With r2SCAN, we obtain for hexagonal YPt$_{2}$B (space group P6$_{2}$22) (slab: large) (remark: +4.41 eV and +4.62 eV on other faces) a r2SCAN-calculated ΔΔE_ads(C − O) of 4.68 eV.